Simulation summary

When the surface reaction AlClI_ads → AlCl_ads + I_ads on CoAl(110), Al/Co termination is calculated with rev-vdW-DF2 (remark: this method missed its lab check; a bond is so stretched that an adsorbate may be little more than its pieces), the reaction barrier measured from the adsorbed reactant is 0.20 eV.
We ran LDA on the polar Pca2₁ phase of ZrO2 with 3.12 cat.% Al and 3.12 cat.% Ta (no applied stress, one SQS realization with cell contents Zr30AlTaO64) (remark: not checked against measurements) and found that its average high-frequency dielectric constant ε∞ is 5.48.
We ran RPBE//rev-vdW-DF2 on the CHCHCHCHCHCHO/Rh(111) adsorption system (remark: the same calculation in rev-vdW-DF2 missed its lab check) and found that its formation energy relative to CH4(g), H2O(g) and H2(g) is 7.96 eV.
We ran PBEsol on r2SCAN+rVV10 geometries on a Pca2_1 HfO2 (001) slab in vacuum (6 cation layers) (c-axis polarization, 1×2 cell (52 Å²) containing 1 O vacancy and 2 La in place of Hf, the dopants in the outermost cation plane on the P− side, with 2 OH⁻ adsorbed on P+ and 2 H⁺ on P−) (remark: the same calculation in r2SCAN+rVV10 missed its lab check; includes a lasting rearrangement of the host; the doped film is only metastable with the dopants in the middle) and found that its segregation energy relative to the film center (negative if favorable) is -0.852 eV per La.
We ran r2SCAN with HSE06 band edges on Ru in an interstitial position (Ru(i)) in ferroelectric lithium metaniobate (R3c) (remark: a lower state may be missing; less sure for a partly filled d or f shell; an unsure finite-size correction; a charge may not be stable; the host's gap is unsure; the guest may have taken a host atom's site) and found that its ε(+4/+3) − Ev is 2.74 eV and its Ec − ε(+4/+3) is 2.29 eV.
We ran r²SCAN on an In atom (bonded to 5 O; 3.77 Å from the defect) at interstitial H (charge -1; as H on metal; nearest metals Zn at 1.7 Å, Zn at 1.7 Å, Ga at 2.6 Å, Zn at 2.7 Å and Ga at 3.0 Å) in In-Ga-Zn oxide (amorphous, 1:3:6 metal atomic ratio) (remark: such values missed their lab check, which had only other elements; a learned potential made the glass; usually not the lowest form at this charge) and found that its C_Q (e²qQ/h) of ¹¹⁵In is 264 MHz and its electric-field-gradient (EFG) asymmetry η is 0.87.
When gaseous CoBr2 (name: cobalt dibromide) is calculated with ωB97X-D3(BJ), the cobalt–bromine distance (centre to ligand) is 2.227 Å and the ∠Br–Co–Br is 180 °.
When monoclinic (P21/c) HfO2 with Ga on 9.38% of the cation sites and P on 9.38% of the cation sites (stress-free, one quasi-random Hf26Ga3P3O64 cell) is calculated with r2SCAN+rVV10, the average AIM (Bader) charge of Ga is 2.01 e, the average AIM (Bader) charge of Hf is 2.72 e, the average AIM (Bader) charge of P is 3.87 e and the average AIM (Bader) charge of O is -1.38 e.
We ran r²SCAN on the H-vacancy pair (H(i)–V(Hf)) in orthorhombic hafnium(IV) oxide (HfO2) (Pca21) (charge-state-specific ground-state geometry) (remark: not checked against measurements) and found that its relaxation volume ΔV_rel of the -3 charge state, Fermi energy at the valence band edge is 7.1 Å³, its relaxation volume at charge -3, Fermi level at the bottom of the conduction band is 1.7 Å³, its dΔE_f/dε for (001) in-plane biaxial strain (positive in tension), q = -3, εF = 0 at the VBM is -75 meV/% and its first derivative of the defect formation energy with respect to tensile strain, [100] uniaxial stress, q = -3, Fermi level pinned at the top of the valence band is 16 meV/%.
When an O atom (bonded to 1 In, 1 Ga and 2 Zn; 3.44 Å from the defect) at an O vacancy (charge 0; the missing O was bonded to 2 In and 2 Zn; nearest metals In at 1.6 Å, Zn at 1.8 Å, Zn at 2.1 Å, In at 2.3 Å and Ga at 3.7 Å) in In-Ga-Zn oxide (amorphous, 5:1:6 metal atomic ratio) is calculated with r²SCAN (remark: such values missed their lab check; a learned potential made the glass), the C_Q (e²qQ/h) of ¹⁷O is -0.79 MHz and the electric-field-gradient (EFG) asymmetry η is 0.81.
When H on Se's site in monoclinic As2Se3 (P21/c) (on the 4e site with 2 As neighbours at a mean 2.41 Å) is calculated with r2SCAN+rVV10, the Bader charge on H for defect charge state q = +1 is -0.22 e, the Bader charge on H for defect charge state q = 0 is -0.22 e and the Bader charge on H for defect charge state q = -1 is -0.24 e.
We ran BEEF-vdW on rev-vdW-DF2 geometries on an ordered monolayer of the thiol C2H6S (R-SH → RS* + ½ H2, R = ethyl) on (111) face of bare silver (1-molecule cell, 4.63 molecules/nm²) (remark: this kind of calculation missed its lab check; without the metal adatoms that real thiolates bind; such changes were mostly too negative) and found that its work function shift ΔΦ on coating is -0.46 eV.
When MoF6 on an a-Al2O3 slab with a surface density of 7.2 F per nm² (molecular adsorption, coverage 0.90 nm⁻²) is calculated with r2SCAN+rVV10 (remark: one small patch, and a learned potential made the glass; the surface is metastable, as it has a lower form; at best metastable, as a reacted form is lower in r2SCAN+rVV10), the net atoms-in-molecules (Bader) charge on the adsorbate is -0.02 e and the vacuum-level change caused by the adsorbate is -0.89 eV.
When the SiH2F2* → SiHF2* + H* step on the Ni-terminated δ-Ni2Si(100) slab (axes b < a < c) is calculated with RPBE//rev-vdW-DF2 (remark: not checked against measurements), the ΔrE for separately adsorbed species is -0.01 eV.
We ran HSE06-D3(BJ) on the band of the scissor of NH2 bonded to Hf and Si (mixed with the scissor of NH2 bonded to Si; 2 modes per cell) at the reacting site after the step N-H* + HfCl4 → N-HfCl3* + HCl on α-cristobalite SiO2(101) at a coverage of 4.9 NH2 nm⁻² (lateral cell size 1.6 nm²) (remark: not checked against measurements; one of several forms of this termination; the product may have lower forms) and found that its surface-normal component of the infrared intensity per cell is 15 km/mol.
We ran LC-ωPBE-D3(BJ)/SMD//B3LYP-D4 on acidic Mo–O hydrolysis (cluster: MoO2(OH)-OMoO2OH, model for: MoO3, etchant: aq. H3O⁺) (3 additional explicit water molecules, 1 M etchant, hydrolysis) (remark: this method missed its lab check; in ωB97M-V/SMD it lies below a neighboring minimum, so is no barrier from that side; probably too high, as the hydronium must stay beside the bond; includes the metal's uptake of water; the metal may hold too few waters; forms with a further bridge, which can be much lower, were left out) and found that its activation free energy ΔG‡ for breaking the Mo-O bond at 25 °C (referenced to infinitely separated reactants) is 55.8 kJ/mol.
When an isolated pair of neutral Sb and Xe atoms (lowest electronic state found) is calculated with scalar-relativistic r2SCAN, the highest occupied orbital eigenvalue εH at 0.8 Å is -3.59 eV, the highest occupied orbital eigenvalue εH at 0.9 Å is -2.58 eV, the highest occupied orbital eigenvalue εH at 1 Å is -2.73 eV, the highest occupied orbital eigenvalue εH at 1.1 Å is -3.01 eV, the highest occupied orbital eigenvalue εH at 1.2 Å is -3.20 eV and the highest occupied orbital eigenvalue εH at 1.3 Å is -3.32 eV.
We ran ωB97M-V/SMD//B3LYP-D4 on the aqueous reaction Si(OH)2(CH3)(NHSiH3) + H3PO4 → Si(OH)2(CH3)(OP(O)(OH)2) + SiH3(NH2) (undissociated molecules at 1 mol/L in pure water, no explicit solvent) (remark: checked against only a few measurements) and found that its ΔG_rxn at 25 °C is -37.4 kJ/mol and its ΔE_elec of reaction is -43.7 kJ/mol.
When one Li atom on free-standing pristine monolayer 1H-WS2 is calculated with HSE06+rVV10 on r2SCAN+rVV10 geometries (remark: the same calculation in r2SCAN+rVV10 missed its lab check), the adsorption energy at the most stable site, relative to the isolated atom (positive = bound) is 1.42 eV and the relative energy of the permeation transition state (reference: isolated atom) is 3.07 eV.
We ran r2SCAN+rVV10 on lone lithium adatom on suspended monolayer 1H-MoTe2 with a molybdenum monovacancy (remark: this method missed its lab check) and found that its adsorption energy at the most stable site, relative to the isolated atom (positive = bound) is 3.21 eV, its relative energy of the permeation transition state (reference: isolated atom) is -2.00 eV, its adsorption energy at the most stable site relative to bulk Li, negative if more stable than the bulk is -1.59 eV, its ΔETS for passing through the sheet (ref. bulk Li) is -0.38 eV, its most favourable site energy, adatom on the perfect sheet taken as zero is -1.72 eV and its ETS for penetration vs. adatom on the pristine sheet is -0.51 eV.
When CO2* → CO* + O* over Ir(111) with a CO precoverage of 5.8 per nm² (simulation cell of 1.03 nm² in the surface plane) is calculated with rev-vdW-DF2, the stretched O-C bond length in the TS geometry (bond breaking) is 1.81 Å, the TS imaginary mode frequency with a frozen slab (absolute value) is 397 1/cm, the net Bader charge of the adsorbate at the transition state is -0.74 e and the zero-point energy correction to the forward activation energy is -0.06 eV.
We ran scalar-relativistic r2SCAN on an isolated pair of neutral Co and Ag atoms (lowest electronic state found, relative to the separate atoms) (remark: not checked against measurements; r2SCAN's free Co atom has a configuration that isn't the lowest in CCSD(T)) and found that its potential energy of interaction with the atoms 1.6 Å apart is 7.967 eV, its potential energy of interaction with the atoms 1.8 Å apart is 1.879 eV, its potential energy of interaction with the atoms 2 Å apart is -0.603 eV and its potential energy of interaction with the atoms 2.2 Å apart is -1.497 eV.
We ran CCSD(T)//ωB97X-D3(BJ) on e + IrCl2(NH2) → Cl + IrCl(NH2)+ + 2e (dissociative ionization, gas phase) (remark: not checked against measurements) and found that its minimum energy thermochemically required for the reaction at 0 K is 11.94 eV.
We ran RPBE//rev-vdW-DF2 on NH3(ads) → NH2(ads) + H(ads) on Mo(110) at a C6H6 precoverage of 1.7 nm⁻² (simulation cell of 1.75 nm² in the surface plane) and found that its reaction barrier measured from the adsorbed reactant is 0.63 eV and its reverse barrier referenced to the products adsorbed separately is 1.41 eV.
When Pca2₁ Hf0.5Zr0.5O2 with 6.25% Y on cation sites, compensated by vacancies on 1.56% of O sites ((001) film, -3% biaxial strain, Hf15Zr15Y2O63 SQS cell, homogeneous polarization switching via Pbcm with O crossing the cation planes) is calculated with PBEsol (remark: not checked against measurements), the polarisation switching barrier is 113.6 meV per formula unit, the energy of the switched state referenced to the as-built state, dopants staying on the same sites is 2.2 meV per formula unit and the ½ΔP on switching, c-axis component is 65.8 μC/cm2.
We ran r2SCAN+rVV10 on the reaction RuCp2 → C10H9Ru* + H* (by C-H scission, with the H going to the surface's N; RuCp2 = bis(cyclopentadienyl)ruthenium) at a full inhibitor layer of 3-hexyne (bound by hexyne → C6H9* + ½ H2; 2.8 per nm²), less one molecule per cell, on clean TiN(100) surface (lateral cell area: 1.78 nm²) and found that its q_Bader of the reacting Ti atom at the transition state is 1.90 e, its q_Bader of the reacting N atom at the transition state is -1.73 e, its q_Bader of the reacting C atom at the transition state is -0.47 e and its q_Bader of the reacting H atom at the transition state is 0.35 e.
We ran transition-state theory on PBE0-D3(BJ) on the gas-phase reaction ZrCl3(NMe2) → ZrHCl3 + MeN=CH2 (remark: not checked against measurements; the saddle lies below the separated products) and found that its common logarithm of the unimolecular rate coefficient in the high-pressure limit (s⁻¹), 200 °C is -8.7, its common logarithm of the unimolecular rate coefficient in the high-pressure limit (s⁻¹), 300 °C is -4.6 and its common logarithm of the unimolecular rate coefficient in the high-pressure limit (s⁻¹), 400 °C is -1.9.
When gaseous CuCl(PEt3) is calculated with PBE0-D3(BJ), the coordination bond length Cu-Cl, central atom to ligand is 2.081 Å, the coordination bond length Cu-P, central atom to ligand is 2.146 Å, the IAO atomic charge at the Cu centre is 0.46 e and the Q_Bader of the central Cu is 0.38 e.
We ran B2GP-PLYP-D3(BJ)//ωB97X-D3(BJ) on the gas-phase dissociative electron attachment e⁻ + Nb(NtBu)F → NbF + NtBu⁻ (remark: not checked against measurements) and found that its minimum energy thermochemically required for the reaction at 0 K is 5.49 eV.
We ran vdW-DF2 on PCl3 adsorbed on the clean Si-Co-Si-terminated CoSi2(111) surface (coverage 0.91 per nm², reacted: split into P (on Co and Si), 2 × Cl (on Si) and Cl (on Co and Si), 3 P-Cl bonds opened) (remark: not checked against measurements; other products may be lower) and found that its adsorption energy of the reacted state relative to the gas-phase molecule (negative if exothermic) is -2.38 eV.
We ran transition-state theory on r2SCAN-D4//PBE0-D3(BJ) on the gas-phase reaction Si(OMe)4 → SiH(OMe)3 + HCHO (remark: not checked against measurements) and found that its common logarithm of the unimolecular rate coefficient in the high-pressure limit (s⁻¹), 200 °C is -21.1, its common logarithm of the unimolecular rate coefficient in the high-pressure limit (s⁻¹), 300 °C is -15.0 and its common logarithm of the unimolecular rate coefficient in the high-pressure limit (s⁻¹), 400 °C is -10.8.
We ran r²SCAN on an extra O atom in amorphous Al60Ti40 (in one cell, at the highest saddle of the easiest endless path, with nearby atoms Al 1.83, Al 1.86, Ti 1.96, Ti 2.47 Å away, without zero-point energy) (remark: not checked against measurements; for H in metallic glasses such barriers are mostly above the measured ones; a learned potential made the glass) and found that its activation energy for permeation per atom relative to triplet O2 gas is -3.34 eV and its diffusion barrier is 1.61 eV.